Simulation summary

chalcopyrite CdSiAs2 was studied in DFT (r2SCAN), where its lowest zone-center optical phonon frequency (negative if imaginary) equals 51.04 cm⁻¹, its Tr(κL)/3 at 300 K equals 7.973 W/mK, its κph(300 K) perpendicular to the c axis equals 8.238 W/mK, its c-axis lattice thermal conductivity at 300 K equals 7.443 W/mK and its direction-averaged lattice contribution to the thermal conductivity at 300 K with every element isotopically pure equals 8.105 W/mK.
CdZn2S3 (R3m) was studied in AM05+U, where its volume equals 21 Å3/atom.
Within PET-OMat-S (machine-learned potential), LiNbPtZn (F-43m) is found to have a polycrystalline longitudinal elastic wave velocity vl of 4.771 km s⁻¹, a transverse sound velocity vt of the polycrystalline aggregate of 2.526 km s⁻¹ and a θD^el of 341.8 K.
Within LAK, CaNiAlSi2 (I-4m2) is found to have a DOS within ~0.2 eV of EF of 0.237 states/eV per atom.
CsMg4SbBi2 (P4/mmm) was studied in SevenNet-l3i5 (machine-learned potential), where its Voigt–Reuss–Hill shear modulus equals 6.35 GPa, its E_Hill equals 16.76 GPa, its elastic stiffness coefficient c11 equals 25.92 GPa, its elastic stiffness coefficient c12 equals 9.34 GPa, its elastic stiffness coefficient c13 equals 10.87 GPa and its elastic stiffness coefficient c33 equals 24.91 GPa.
MgVI4 (R-3m) was studied in SCAN+rVV10, where its maximum local spin moment equals 2.681 μB.
Within DFT (LDA), Ga3AlN4 (P3m1) (+1.2% biaxial strain in the (0001) plane) is found to have an E(ε) − E(0) of 4.209 meV per atom and an average in-plane normal stress (+ tensile, − compressive) of 5.322 GPa.
Fe2Pd (Cmmm) was studied in LDA (VWN), where its net spin moment equals 1.9 μB per atom.
WSTe (R3m) (+2% biaxial strain in the (0001) plane) was studied in BEEF-vdW, where its volume equals 24 Å3/atom.
Ti2NbSn (Ama2) was studied in OFR2 (remark: doubtful: it includes the strain energy of another functional's geometry), where its formation energy from the elements equals -0.3 eV per atom.
Within PET-OMat-S (machine-learned potential), stannite Cu2MnSnS4 (I-42m) (+1.5% biaxial strain in the (110) plane) is found to have a lowest zone-center optical phonon frequency (negative if imaginary) of 72.29 cm⁻¹.
In5Al2Sb7 (R3m) was studied in DFT (LDA), where its computed Eg equals 0.0 eV.
Within DFT (r2SCAN), B5N2P2Sb (R3m) is found to have a lowest zone-center optical phonon frequency (negative if imaginary) of 76.17 cm⁻¹.
LuMoO4Br (P-1) (+1.6% uniaxial strain along [001]) was studied in MGGAC, where its computed Eg equals 2.8 eV.
orthorhombic GeS (+3% shear strain between [010] and [100]) was studied in BEEF-vdW (remark: without LO-TO splitting), where its highest phonon wavenumber at q = 0 (without LO–TO splitting) equals 326 cm⁻¹.
Within hybrid DFT (HSE06), Ba4Cd2BiAsSb2 (Pm) is found to have an effective mass of electrons of 0.39 m₀.